Calculated properties

formula, system, theory, remark, result
an antiparallel bilayer of SnS2 on GaSe in AbbA CbA stacking, "sites lettered from the bottom, anions in capitals, strained to a common lattice", optB86b-vdW, not checked against measurements; sensitive to the choice of valence shells, sliding energy relative to the AbbA BaC registry -3.94 meV per unit cell; vdW gap d_vdW (atomic plane to atomic plane) 3.037 angstrom
an antiparallel bilayer of CdI2-type PbCl2 on InSe in AbbA CbA stacking, "sites lettered from the bottom, anions in capitals, strained to a common lattice", optB86b-vdW, not checked against measurements; sensitive to the choice of valence shells, sliding energy relative to the AbbA BaC registry -0.59 meV per unit cell; vdW gap d_vdW (atomic plane to atomic plane) 2.920 angstrom
antiparallel bilayer of HfSe2 on GaSe with its upper layer shifted 7/12 of the cell's long diagonal from AbbA AcB stacking, "sites lettered from the bottom, anions in capitals, strained to a common lattice, AbbA BaC is at 1/3", r²SCAN+rVV10, not checked against measurements, sliding energy relative to the AbbA BaC registry -1.67 meV per unit cell; vdW gap d_vdW (atomic plane to atomic plane) 3.259 angstrom; potential step (top vacuum minus bottom vacuum) -48.6 mV
an antiparallel bilayer of SnS2 on GaS midway between AbbA BaC and AbbA CbA stacking, "sites lettered from the bottom, anions in capitals, strained to a common lattice", rev-vdW-DF2, not checked against measurements; sensitive to the choice of valence shells, sliding energy relative to the AbbA BaC registry 13.51 meV per unit cell; vdW gap d_vdW (atomic plane to atomic plane) 3.163 angstrom
antiparallel bilayer of SnSe2 on GaSe with its upper layer shifted 5/12 of the cell's long diagonal from AbbA AcB stacking, "sites lettered from the bottom, anions in capitals, strained to a common lattice, AbbA BaC is at 1/3", r²SCAN+rVV10, not checked against measurements, sliding energy relative to the AbbA BaC registry 8.10 meV per unit cell; vdW gap d_vdW (atomic plane to atomic plane) 3.306 angstrom; potential step (top vacuum minus bottom vacuum) -54.2 mV
antiparallel-stacked heterobilayer of ZrS2 atop GaSe with the stacking sequence AbbA CbA, "sites lettered from the bottom, anions in capitals, strained to a common lattice", LDA, not checked against measurements, sliding energy relative to the AbbA BaC registry -22.08 meV per unit cell; vdW gap d_vdW (atomic plane to atomic plane) 2.878 angstrom; potential step (top vacuum minus bottom vacuum) -108.7 mV; rigid-layer shear mode frequency 19.3 cm^-1; rigid-layer LBM frequency 35.6 cm^-1
antiparallel-stacked heterobilayer of ZrSe2 atop GaSe with the stacking sequence AbbA CbA, "sites lettered from the bottom, anions in capitals, strained to a common lattice", HSE06-D3(BJ) on r²SCAN+rVV10 geometries, "not checked against measurements; sensitive to the layer spacing, which this method didn't relax", sliding energy relative to the AbbA BaC registry -29.10 meV per unit cell